Calculations on HgSbS3 [Cmc2_1] with rVV10 yield a cell volume per atom of 24.5 Å³/atom.

With DFT-r2SCAN, we obtain for RbIn2TlSe4 [P-6m2] a cell volume per atom of 28.0 Å³/atom.

Calculations on BaIn3Bi [Fmm2] with DFT-HSE06 yield a cell volume per atom of 33.2 Å³/atom.

Calculations on Si5C [P3m1] with DFT (LDA) yield a cell volume per atom of 16.1 Å³/atom.